{"compound": "free-standing (110)-oriented film of polar orthorhombic HfO2 (Pmn21, 5 cation layers thick)", "system": "2 adsorbed H2O per face per 47 Å² surface unit cell, indices based on a 3.4 × 5.1 × 3.8 Å unit cell", "method": "one-shot HSE06 on r2SCAN+rVV10 orbitals and geometries", "remark": "not checked against measurements; sensitive to the arrangement of H; the k-mesh can miss a band edge", "ionization potential (IP) at the face with the higher vacuum level [eV]": 7.61, "ionisation potential referenced to the lower of the two faces' vacuum levels [eV]": 7.58, "electron affinity of the surface with the higher vacuum level [eV]": 1.88, "electron affinity (EA) on the lower-vacuum-level side [eV]": 1.85, "theoretical energy band gap (counting any surface states) [eV]": 5.73}
{"compound": "unsupported (100) nanosheet comprising 8 cationic layers of t-ZrO2 (P42/nmc)", "system": "1 adsorbed H2O per face per 37 Å² surface unit cell, indices based on a 3.6 × 3.6 × 5.2 Å unit cell", "method": "one-shot HSE06 on r2SCAN+rVV10 orbitals and geometries", "remark": "this method missed its lab check; it may have no barrier to the lower form; sensitive to the arrangement of H; only metastable; the k-mesh can miss a band edge", "E_vac − E_VBM(bulk) averaged over both surfaces [eV]": 7.47}